Computed values

Ru-site Sn in the Σ5 (310)/[001] symmetric tilt GB of RuAl with the CsCl structure (1.18 solute atoms per nm²) was studied in DFT (PBEsol) (remark: not checked against measurements), where its lowest segregation energy relative to the same kind of site in bulk RuAl (negative if bound) equals -0.97 eV.